Computed values

With optB86b-vdW, we obtain for the (100) surface of RhNi3 (space group I4/mmm) (7.1 Å film) a WF of 5.2 eV.